Simulation summary

| formula | symmetry | theory | result |
|---|---|---|---|
| KPaWO6 | Imma | r²SCAN + SOC | valence spin splitting 0.00 meV; valence spin splitting coefficient α 0.00 eV Å; conduction spin splitting 0.00 meV; conduction spin splitting coefficient α 0.00 eV Å |
| Zr$_3$Pd$_4$Bi$_2$Sb$_2$ | I-42m | r²SCAN | calculated least direct gap with spin-orbit coupling 0.99 eV |
| HgPuBr6 | C2/m | r²SCAN+rVV10 | hole mass within layers 2.1 m_e; hole density of states mass 2.1 m_e; effective density of valence states at 300 K 7.4e+19 per cm³; distance to the next valence band of its spin 0.11 eV; distance to the valence top of the other spin 0.03 eV |
| Y$_3$AgC | Pnma | r²SCAN | volume 23.4 Å³/atom |
| SrLa$_3$Mg$_4$ | Pmmm | r²SCAN | electrons per atom (filled shells, La 5d) 2.8; band centre from the Fermi level (filled shells, La 5d) -1.06 eV; electrons per atom (filled shells, La 4f) 0.1; band centre from the Fermi level (filled shells, La 4f) -0.59 eV |
| YNi$_3$Si$_2$ | P6/mmm | r²SCAN | energy of formation -0.72 eV/atom |
| Nb$_2$NiRuSn$_2$ | I-42d | r²SCAN | quadrupole coupling size (Ni) 2.42 MHz; highest NQR line (Ni) 1.21 MHz; field gradient Vzz (Ru) 1.46 ×10²¹ V/m²; field gradient's asymmetry (Ru) 0.00; quadrupole coupling size (Ru) 16.2 MHz; highest NQR line (Ru) 4.87 MHz |
| Pb$_2$MoO$_3$F$_4$ | Cc | r²SCAN | mean Bader charge (Pb) 1.62 e; mean Bader charge (Mo) 2.83 e; mean Bader charge (O) -0.98 e; mean Bader charge (F) -0.78 e |